formula	symmetry	case	method	remark	result
tetragonal Ru₂Al₃	I4/mmm, no. 139	disorder due to antisite defects, degree of long-range order 0.75 on a scale from 0 (random) to 1 (ordered), ferromagnetic initial guess	DFT-PBEsol	relaxed without spin	typical nearest-neighbour Ru–Ru separation 2.76 Å; typical distance d(Ru–Al) to the closest Al atom 2.49 Å; typical nearest-neighbour Al–Al separation 2.66 Å
tetragonal CuAl₂	I4/mcm, no. 140	random substitution of copper by ruthenium, c = 6.2/100 per lattice site, or 19% relative to Cu sites only	DFT-PBEsol	-	typical nearest-neighbour Ru–Ru separation 4.29 Å; typical distance d(Ru–Cu) to the closest Cu atom 2.50 Å; typical distance d(Ru–Al) to the closest Al atom 2.52 Å; typical nearest-neighbour Cu–Cu separation 2.37 Å; typical distance d(Cu–Al) to the closest Al atom 2.53 Å; typical nearest-neighbour Al–Al separation 2.73 Å